## monoclinic sodium carbonate
GGA-PBE results
effective mass of electrons: 0.61 m₀

## Cu$_2$InGaO$_4$ [P-3m1], +2% uniaxial strain along [0001]
GGA-PBEsol results
effective mass of electrons: 0.44 m₀

## Si3N2O3 [Cmc21]
LDA results
effective mass of electrons: 0.57 m₀

## Ga$_3$AlO$_6$ [R3], +1.5% biaxial strain in the (0001) plane
GGA-PBE results
effective mass of electrons: 0.25 m₀

## BaZnNF [P4/nmm]
PBE+D3 results
effective mass of electrons: 0.31 m₀

## BaCaF$_4$ [R-3m], +1.5% biaxial strain in the (11-20) plane
GGA-PBE results
effective mass of electrons: 0.51 m₀

## Ge4N4OS [Cm], +1% uniaxial strain along [010]
PBE+D3 results
effective mass of electrons: 0.29 m₀

## CdZnTe$_2$ [R3m], -3.6% biaxial strain in the (0001) plane, other dimensions held
PBE+D3 results
effective mass of electrons: 0.08 m₀